Simulation summary

| compound | system | method | remark | mean optical dielectric constant |
|---|---|---|---|---|
| polar orthorhombic (Pca21) Hf0.5Zr0.5O2 with Cd on 6.25% of the cation sites and compensating vacancies on 3.12% of the O sites | stress-free, one quasi-random Hf15Zr15Cd2O62 cell | HSE | not checked against measurements | 4.49 |
| monoclinic (P21/c) Hf0.5Zr0.5O2 with Cr on 18.8% of the cation sites and compensating vacancies on 4.69% of the O sites | stress-free, one quasi-random Hf13Zr13Cr6O61 cell | HSE | not checked against measurements | 4.42 |
| tetragonal (P42/nmc) HfO2 with Sm on 12.5% of the cation sites and compensating vacancies on 3.12% of the O sites | stress-free, one quasi-random Hf28Sm4O62 cell | r²SCAN | not checked against measurements; the tetragonal cell is distorted, and is tetragonal only on average; nearer to cubic than to tetragonal | 4.66 |
| tetragonal P42/nmc HfO₂ with Ce substituting 12.5% of the cations | epitaxial constraint: polar phase (001), biaxial strain 0%, orientation of lowest energy for this phase, 1 SQS, Hf₂₈Ce₄O₆₄ | GGA-PBEsol | not checked against measurements; the tetragonal cell is distorted, and is tetragonal only on average | 5.51 |
| Hf₀.₅Zr₀.₅O₂:C (Pca2₁, C on 3.12% of cation sites) | cell and ions relaxed to zero stress, single Zr₁₆Hf₁₅CO₆₄ SQS cell | DFT-LDA | not checked against measurements | 5.25 |
| Hf₀.₅Zr₀.₅O₂:Ti (Pca2₁, Ti on 18.8% of cation sites) | cell and ions relaxed to zero stress, single Hf₁₃Zr₁₃Ti₆O₆₄ SQS cell | r2SCAN+rVV10 | not checked against measurements | 5.24 |
| tetragonal P42/nmc HfO₂ with Co substituting 9.38% of the cation sites and charge-compensating vacancies on 4.69% of the O sites | cell and ions relaxed to zero stress, single Hf₂₉Co₃O₆₁ SQS cell | GGA-PBEsol | not checked against measurements; the tetragonal cell is distorted, and is tetragonal only on average; the gap is narrow, which makes responses unsure | 5.25 |
| tetragonal Hf₀.₅Zr₀.₅O₂:Sc,Ta (P42/nmc, 3.12% Sc and 3.12% Ta relative to all cations) | cell and ions relaxed to zero stress, single Hf₁₅Zr₁₅ScTaO₆₄ SQS cell | HSE | not checked against measurements | 4.61 |
| tetragonal P42/nmc HfO₂ with Mg substituting 3.12% of the cation sites and charge-compensating vacancies on 1.56% of the O sites | epitaxial constraint: polar phase (001), biaxial strain +1%, orientation of lowest energy for this phase, 1 SQS, Hf₃₁MgO₆₃ | r²SCAN | not checked against measurements; the tetragonal cell is distorted, and is tetragonal only on average | 4.61 |
| tetragonal P42/nmc HfO₂ with Al substituting 12.5% of the cation sites and charge-compensating vacancies on 3.12% of the O sites | epitaxial constraint: polar phase (111), biaxial strain 0%, orientation of lowest energy for this phase, 1 SQS, Hf₂₈Al₄O₆₂ | r2SCAN+rVV10 | not checked against measurements; the tetragonal cell is distorted, and is tetragonal only on average | 4.47 |
| Sn-doped monoclinic HfO₂ (P21/c) with 18.8% of cation sites substituted | cell and ions relaxed to zero stress, single Hf₂₆Sn₆O₆₄ SQS cell | DFT-LDA | not checked against measurements | 4.97 |
| tetragonal P42/nmc ZrO₂ with Lu substituting 6.25% of the cation sites and charge-compensating vacancies on 1.56% of the O sites | epitaxial constraint: polar phase (001), biaxial strain -2%, orientation of lowest energy for this phase, 1 SQS, Zr₃₀Lu₂O₆₃ | DFT-LDA | not checked against measurements | 5.53 |
| Te-doped monoclinic ZrO₂ (P21/c) with 12.5% of cation sites substituted | cell and ions relaxed to zero stress, single Zr₂₈Te₄O₆₄ SQS cell | DFT-LDA | not checked against measurements | 5.61 |
| tetragonal P42/nmc Hf₀.₅Zr₀.₅O₂ with Er substituting 6.25% of the cation sites and charge-compensating vacancies on 1.56% of the O sites | epitaxial constraint: polar phase (111), biaxial strain +2%, orientation of lowest energy for this phase, 1 SQS, Hf₁₅Zr₁₅Er₂O₆₃ | r2SCAN+rVV10 | not checked against measurements; the tetragonal cell is distorted, and is tetragonal only on average | 4.83 |
| Te-doped monoclinic Hf₀.₅Zr₀.₅O₂ (P21/c) with 6.25% of cation sites substituted | cell and ions relaxed to zero stress, single Hf₁₅Zr₁₅Te₂O₆₄ SQS cell | DFT-LDA | not checked against measurements | 5.29 |
| monoclinic (P21/c) ZrO₂ where Ga occupies 6.25% of the cation sites and F occupies 3.12% of the anion sites | cell and ions relaxed to zero stress, single Zr₃₀Ga₂O₆₂F₂ SQS cell | r²SCAN | not checked against measurements | 4.74 |